Simulation summary

α-quartz GeO2 (P3121), F on O's site next to F on O's site, charge -1, spin 1/2, about C1 symmetry, nucleus: O with 2 Ge at 1.72 to 1.82 Å, 4.06 Å from the atom with the most spin by PBEsol on HSE06 geometries (remark: this charge is never the stable one) → ¹⁷O isotropic hyperfine coupling constant -38.8 MHz, A_dip(¹⁷O) (A∥ = A_iso + 2A_dip) -11.5 MHz, ¹⁷O quadrupolar coupling constant C_Q -6.23 MHz, spin-up minus spin-down electron count in the atom's Voronoi cell 0.071 electrons
amorphous oxide of In and Zn in the atomic ratio 1:2, O atom (neighbours Zn at 1.95 Å (which has 4 O), Zn at 1.98 Å (4 O), In at 2.04 Å (5 O), Zn at 2.06 Å (4 O); 3.08 Å from the defect) at an O vacancy with one H 3.9 Å away (charge -1; as H on metal; the missing O was bonded to 1 In and 3 Zn; the metals nearest to the vacant site are In at 1.7 Å, Zn at 1.8 Å, In at 2.4 Å, In at 2.5 Å and Zn at 3.2 Å) by HSE06 on r2SCAN geometries (remark: such values missed their lab check; a learned potential made the glass; it may ionize in a larger cell; metals trap two of the electrons, and in HSE06 such forms are almost never as stable as charge +1; includes a lasting rearrangement of the glass; the sign means little, as η is near 1) → nuclear quadrupole coupling constant C_Q of ¹⁷O 3.50 MHz, quadrupole asymmetry parameter η 0.99